At the DFT (r2SCAN) level, Al on Si's site next to C on Si's site in 4H-SiC (P63mc) (4H polytype, charge -1, on the Si site with 4 C at 1.88 to 1.89 Å, atom: C with 4 C at 1.63 to 1.69 Å, part of the defect) shows a Bader charge of C (ground state) of 0.09 e.
According to HSE06 on r²SCAN+rVV10 geometries, strontium-doped Hf0.5Zr0.5O2 in the polar Pca2_1 phase, Sr on 6.25% of cation sites with compensating V_O on 3.12% of O sites ((111) epitaxial film, -2% biaxial strain, alloy modeled by one Hf15Zr15Sr2O62 SQS, polarization reversal of 32 formula units along the lowest path found without constraints) (remark: not checked against measurements; the path passes a structure below both polar states) has a switching barrier of 27.9 meV per formula unit.
At the PBEsol on r²SCAN geometries level, W-site Pd in amorphous Ni55W45 (averaged over sites) (remark: not checked against measurements; a learned potential made the glass; only 1 site gave a value) shows a substitution energy (against bulk Pd and bulk W) of 0.22 eV.
According to r²SCAN+rVV10, PH3 on H-precovered Co(0001) at one monolayer, H in fcc hollows (1.19 intact molecules per nm²) has a shortest bond from adsorbate P to surface Co of 2.19 Å and a largest change in P-H bond length on adsorption of -0.006 Å.
At the hybrid DFT (HSE06) level, Cu on Y's site in cubic Y2O3 (Ia-3) (charge -1, spin 1/2, on the Y site with 6 O at a mean 2.28 Å, about C1 symmetry, nucleus: Y with 6 O at 2.24 to 2.37 Å, 3.33 Å from the atom with the most spin) shows a net spin on the atom (in its Voronoi cell) of -0.001 electrons and a net d spin on the atom (in its PAW sphere) of -0.002 electrons.
At the PBEsol ΔSCF on r²SCAN+rVV10 geometries level, a C atom (in CH3; bonded to 3 H, and to Si of the surface) of reacted Hf(MeCp)2Me(OMe) (split into C13H17ClHfO (with Cl from the slab, with no bond to the surface) and CH3 (on Si)) on Si(100)-(2×1), with one Cl on each dimer atom (coverage 0.42 per nm²) (remark: its lab check passed, but had no case like this; other products may be lower) shows a core-level C 1s binding energy (from the vacuum level of the adsorbate-free surface, calibrated to one measured line) of 288.96 eV.
At the r²SCAN + Kubo-Greenwood on PBEsol geometries level, random substitution of aluminum by tantalum in ruthenium aluminide (RuAl) (#221) (mean over directions with stationary atoms, defect-to-lattice-site ratio 6.1:100, or 12% of the aluminum positions) shows a residual resistivity of 24.7 μΩ cm and a residual resistivity per defect concentration of 4.0 μΩ cm per % of sites.
According to RPBE//rev-vdW-DF2, the reaction MoCp2Cl2* + O* → MoCpCl2* + cyclo[CH(O)CHCHCHCH]* on Mo(110) precovered with 9.1 O per nm² (simulation cell of 1.75 nm² in the surface plane) (remark: the barrier may be far too high, as the path may not begin at the reactant's lowest pose; only an estimate, as no saddle converged) has an activation barrier from the separately adsorbed reactants of 1.84 eV.
According to PBEsol ΔSCF on r²SCAN geometries, osmium at the gallium position (Os_Ga) in zincblende gallium arsenide (charge +1, atom: As with 1 Os at 2.37 Å and 3 Ga at 2.50 Å, 2.4 Å from the defect) (remark: such values missed their lab check; one k-point can split like atoms by about 0.3 eV) has a core-level As 3d binding-energy shift (relative to the perfect crystal) of 0.30 eV.
According to r²SCAN with HSE06 band edges, Pt on Nb's site in B-Nb2O5 (C2/c) (remark: spin-orbit coupling matters here, and is left out; less sure for a partly filled d or f shell; a lower state may be missing; a charge may not be stable; the host's gap is unsure) has a transition level above valence band (-1/-2) of 3.62 eV and a transition level below conduction band (-1/-2) of 0.44 eV.
At the HISS level, F on O's site in amorphous In-Ga-Zn oxide (In:Ga:Zn = 2:1:2) (at an O site originally bonded to Zn at 1.93 Å, Zn at 1.93 Å, In at 2.16 Å, In at 2.22 Å) (remark: a learned potential made the glass; not checked against measurements; one site in one model) shows a Fermi level, counted upwards from the conduction band minimum, at which the ion takes two electrons and parts into a neutral O vacancy and a distant ion (charge +1) of 0.86 eV.
At the r²SCAN+rVV10 with HSE06 band edges level, cobalt at the arsenic position (Co_As) in alpha-arsenic telluride (Wyckoff position 4i, 6-fold coordinated by Te at 2.88 Å on average, Δμ_i = 0 for all elements (elemental references)) (remark: not checked against measurements) shows a formation energy with Fermi level in mid gap of -0.15 eV and a most stable charge with Fermi level in mid gap of 0.00 e.